First-principles data

Calculations on IrSbP (P21/c, No. 14) with r2SCAN yield a G of 110 GPa, an elastic modulus (E) of 270 GPa, a transverse contraction ratio of 0.23, a crystallographic density Dx of 10.2 g/cm³, a bulk modulus (K) of 164 GPa and an elastic anisotropy index Aᵁ of 0.40.
With r2SCAN, we obtain for SrMg3Au (P21/m, No. 11) a G of 9.6 GPa, an elastic modulus (E) of 26.5 GPa, a transverse contraction ratio of 0.38, a crystallographic density Dx of 4.64 g/cm³, a bulk modulus (K) of 36.8 GPa and an elastic anisotropy index Aᵁ of 11.
With r2SCAN, we obtain for sodium bromite (NaBrO2) (P21/c, No. 14) a G of 10.6 GPa, an elastic modulus (E) of 27.2 GPa, a transverse contraction ratio of 0.28, a crystallographic density Dx of 3.31 g/cm³, a bulk modulus (K) of 19.6 GPa and an elastic anisotropy index Aᵁ of 2.2.
Calculations on Pt5Al (Cmmm, No. 65) with r2SCAN yield a G of 79.2 GPa, an elastic modulus (E) of 215 GPa, a transverse contraction ratio of 0.36, a crystallographic density Dx of 18.6 g/cm³, a bulk modulus (K) of 253 GPa and an elastic anisotropy index Aᵁ of 0.43.
Calculations on lithium copper pyrophosphate (Li2CuP2O7) (C2/c, No. 15) with r2SCAN yield a G of 24.5 GPa, an elastic modulus (E) of 63.7 GPa, a transverse contraction ratio of 0.30, a crystallographic density Dx of 2.85 g/cm³, a bulk modulus (K) of 43.7 GPa and an elastic anisotropy index Aᵁ of 3.7.
Calculations on Mn2Al5 (C2/m, No. 12) with r2SCAN yield a G of 69.4 GPa, an elastic modulus (E) of 166 GPa, a transverse contraction ratio of 0.19, a crystallographic density Dx of 3.99 g/cm³, a bulk modulus (K) of 89.6 GPa and an elastic anisotropy index Aᵁ of 0.24.
Calculations on ZnNiO2 (R-3m, No. 166) with r2SCAN+U yield a G of 85.4 GPa, an elastic modulus (E) of 225 GPa, a transverse contraction ratio of 0.31, a crystallographic density Dx of 6.86 g/cm³, a bulk modulus (K) of 202 GPa and an elastic anisotropy index Aᵁ of 0.06.
Calculations on BaMg3Sn2 (C2/m, No. 12) with r2SCAN yield a G of 24.8 GPa, an elastic modulus (E) of 61.2 GPa, a transverse contraction ratio of 0.23, a crystallographic density Dx of 4.29 g/cm³, a bulk modulus (K) of 38.3 GPa and an elastic anisotropy index Aᵁ of 0.41.